| formula | space group | case | theory | remark | ²⁹Si principal hyperfine coupling constant (smallest in magnitude) [MHz] | middle principal silicon-29 HFC value by magnitude [MHz] | largest-magnitude principal component of A(²⁹Si) [MHz] |
|---|---|---|---|---|---|---|---|
| silicon | - | (Vac_Si + Li_i) complex, charge +1, spin 1, about C3v symmetry, nucleus: Si with 3 Si at 2.32 to 2.35 Å and 1 Li at 2.48 Å, with the most spin, mean of 3 alike | HSE06 | the isotropic part lacks core polarization | -20.4 | -21.1 | -93.4 |
| zinc-blende silicon carbide | - | (B_C + N_C) complex, 3C polytype, charge +1, spin 1/2, about Cs symmetry, nucleus: Si with 3 C at 1.89 Å and 1 B at 1.94 Å, 1.94 Å from the atom with the most spin | HSE06 | the isotropic part lacks core polarization | 20.1 | 20.3 | 21.7 |
| β-silicon nitride | P63/m | Ir_i, charge +2, spin 1/2, about Ci symmetry, nucleus: Si with 4 N at 1.71 to 1.78 Å, 2.8 Å from the atom with the most spin, mean of 2 alike | HSE06 | the isotropic part lacks core polarization | 0.02 | 0.23 | -1.82 |